Computed values

crystal, space group, case, functional, remark, result
HfNiCuIn, "F-43m, No. 216", -, PBEsol, -, mean density of states in a window of roughly ±0.2 eV centred on E_F 0.421 states/eV per atom; average band velocity magnitude at E_F 4.391 10⁵ m/s
RhCu7, "Fm-3m, No. 225", -, PBEsol, -, mean density of states in a window of roughly ±0.2 eV centred on E_F 0.474 states/eV per atom; G_H 58.84 GPa; polycrystalline Young's modulus (Hill) 159.4 GPa; C11 221.9 GPa; C12 162.2 GPa; C44 92.49 GPa
Ba2CuAuO4, "P4/mmm, No. 123", -2% equibiaxial strain in (100), LDA, -, mean density of states in a window of roughly ±0.2 eV centred on E_F 0.725 states/eV per atom; largest atomic spin magnetic moment 0.001 μ_B
Ga5N2Sb3, "Imm2, No. 44", -, r²SCAN+SOC, -, mean density of states in a window of roughly ±0.2 eV centred on E_F 0.213 states/eV per atom
Ni2GaAl, Fm-3m, -, HSE06, -, mean density of states in a window of roughly ±0.2 eV centred on E_F 0.301 states/eV per atom; average band velocity magnitude at E_F 10.08 10⁵ m/s
Pd2Cu2InSn, "I4mm, No. 107", +1.6% equibiaxial strain in (110), PBEsol, -, mean density of states in a window of roughly ±0.2 eV centred on E_F 0.373 states/eV per atom; energy difference ΔE with respect to the unstrained lattice 5.570 meV per atom; direction-averaged in-plane stress σ_ip (positive for tension) 3.230 GPa
TiIr, Cmmm, +0.75% biaxial strain in the (001) plane, LDA, -, mean density of states in a window of roughly ±0.2 eV centred on E_F 0.807 states/eV per atom; average band velocity magnitude at E_F 3.554 10⁵ m/s
Y3PdAg2, "P4/mmm, No. 123", at the lattice parameters of Y3PdZn2, HSE06, -, mean density of states in a window of roughly ±0.2 eV centred on E_F 0.631 states/eV per atom
MgPd2As, Fm-3m, on the lattice of MgPd2Sb, r²SCAN-L, -, mean density of states in a window of roughly ±0.2 eV centred on E_F 0.429 states/eV per atom; average band velocity magnitude at E_F 5.178 10⁵ m/s
GeSbTe3, P21/m, -, r²SCAN+rVV10, doubtful, mean density of states in a window of roughly ±0.2 eV centred on E_F 0.532 states/eV per atom
MgNb2Ir3, "P4/mmm, No. 123", -, r2SCAN, -, mean density of states in a window of roughly ±0.2 eV centred on E_F 0.750 states/eV per atom; direction-averaged ω_p 6.106 eV; in-plane Drude plasma frequency 6.509 eV; c-axis Drude plasma frequency 5.208 eV; ⟨ρλ⟩ (orientational average) 8.185 10⁻¹⁶ Ω m²; resistivity–mean free path product in the basal plane 7.157 10⁻¹⁶ Ω m²
W3NbRh2, "Fmm2, No. 42", -, r2SCAN, -, mean density of states in a window of roughly ±0.2 eV centred on E_F 0.939 states/eV per atom; direction-averaged ω_p 3.763 eV; ⟨ρλ⟩ (orientational average) 11.59 10⁻¹⁶ Ω m²
YAg2Si2, "I4/mmm, No. 139", -, r2SCAN, -, mean density of states in a window of roughly ±0.2 eV centred on E_F 0.195 states/eV per atom
ZrS (zirconium monosulfide), "P4/nmm, No. 129", -, GFN1-xTB (tight binding), -, mean density of states in a window of roughly ±0.2 eV centred on E_F 3.750 states/eV per atom; average band velocity magnitude at E_F 0.789 10⁵ m/s
BaGa3Si, "I4mm, No. 107", -, PBEsol+SOC, -, mean density of states in a window of roughly ±0.2 eV centred on E_F 0.227 states/eV per atom
ScZr4Tl, "Cmmm, No. 65", -, WC, -, mean density of states in a window of roughly ±0.2 eV centred on E_F 1.110 states/eV per atom